Q: What does PBE give for a sheet of CdI2 (-1% biaxial strain in its plane)?
A: The conduction band minimum below the vacuum level is 3.89 eV.

Q: What does HSE06 give for a sheet of SnO2?
A: The conduction band minimum below the vacuum level is 5.21 eV.

Q: What does r2SCAN give for a freestanding sheet of SnO (+1.2% biaxial strain in its plane)?
A: The conduction band minimum below the vacuum level is 2.30 eV.

Q: What does PBEsol give for a freestanding sheet of Ge₂Bi₃SbTe₈ (-3% biaxial strain in its plane)?
A: The conduction band minimum below the vacuum level is 3.82 eV.

Q: What does PW91 give for a sheet of GeSe (-1% biaxial strain in its plane)?
A: The conduction band minimum below the vacuum level is 3.42 eV.

Q: What does PBE0 give for a freestanding sheet of ordered Mg₀.₅Cd₀.₅I₂?
A: The conduction band minimum below the vacuum level is 3.21 eV.

Task: estimate the PBEsol result for a freestanding sheet of ZrMo₂O₈.
Answer: conduction band minimum below the vacuum level 5.57 eV

Task: estimate the r2SCAN result for a sheet of PTeSbSe2 (on the lattice of PTeAsSe2) (remark: doubtful).
Answer: conduction band minimum below the vacuum level 4.23 eV

Task: estimate the PBE result for a freestanding sheet of ordered InTe₀.₅Se₀.₃₇₅S₀.₁₂₅ (+3% biaxial strain in its plane) (remark: doubtful).
Answer: conduction band minimum below the vacuum level 4.53 eV

Q: What does RPBE give for a sheet of NaSbSeTe (-2.4% uniaxial strain along a shortest lattice vector)?
A: The conduction band minimum below the vacuum level is 4.13 eV.

Task: estimate the PBEsol result for a freestanding sheet of BiSBr (-0.75% biaxial strain in its plane).
Answer: conduction band minimum below the vacuum level 4.96 eV

Task: estimate the HSE06 result for a freestanding sheet of GeSb₂Se₂Te₂ (remark: doubtful).
Answer: conduction band minimum below the vacuum level 4.79 eV